Calculated properties

Calculations on a surface Hf atom (bonded to 6 O, and to Cl of the adsorbate; 1.2 Å below the adsorbate-free surface's top heavy atom) beside intact adsorbed BCl3 on clean m-HfO2(001) (coverage 0.95 per nm²) with r2SCAN ΔSCF on r2SCAN+rVV10 geometries (remark: its lab check passed, but had no case like this; the surface is metastable, as it has a lower form; its calibration, in a metal, may not carry over; at best metastable, as a reacted form is lower; a bond of the surface opens; less sure for a transition metal in a compound) yield a core-level Hf 4f7/2 binding energy (from the vacuum level of the adsorbate-free surface, calibrated to one measured line) of 22.40 eV.